Computed values

At the DFT-PBEsol level, monoclinic ordered Y₃Sc₀.₅Ga₀.₅N₄ (#10) (-1.2% biaxial strain parallel to (001)) shows a longest distance from N to its first shell of neighbours of 2.419 Å and a strain normal to the (001) plane of 0.637 %.
At the DFT (r2SCAN) level, W3SiC4 (P-43m) shows a computed band gap of 0.0 eV.
At the PBE+D3(BJ) level, monoclinic ordered Ti₀.₅Zr₀.₅SeTe (#6) shows a density of 6.186 g/cm³, a mean distance to the nearest neighbour of 2.651 Å, a lattice constant a of 6.270 Å, a lattice constant b of 3.682 Å, a lattice constant c of 6.420 Å and a β of the conventional cell of 90.26 °.
According to DFT (LDA), rhombohedral InBN₂ (#155) has a density of states within about 0.4 eV of the Fermi level of 0.133 states/eV per atom.
At the PET-OMat-S (machine-learned potential) level, rhombohedral BiGaFe₃ (#166) shows a lowest optical phonon at the zone centre (negative if imaginary) of 66.07 cm⁻¹.
According to GFN1-xTB (tight binding), tetragonal NiCoSi₄ (#123) (-2% [001] uniaxial strain) has a volume of 14 Å³/atom.
In experiments on Cu3AsS3 (I-43m), the band gap is 1.0 eV (approximate). According to PBE0, rhombohedral Cu₃AsS₃ (#161) has a computed band gap of 2.6 eV.
At the DFT-PBEsol level, Sn2Zr2CGe3 (R3m) shows a volume of 24 Å³/atom.
At the SCAN level, tetragonal BiFe₄P (#99) shows a computed band gap of 0.0 eV.
At the DFT (r2SCAN) level, monoclinic V₃AgO₈ (#11) shows a net moment of 0.0 μB/atom.
According to DFT (LDA), tetragonal Ga₇As₆Sb (#119) (+1.6% biaxial strain parallel to (001)) has a computed band gap of 0.0 eV.
At the PET-OMAD-S+D3(BJ) (machine-learned potential) level, orthorhombic ordered CdSe₀.₂₅Te₀.₇₅ (#25) shows a volume of 31 Å³/atom.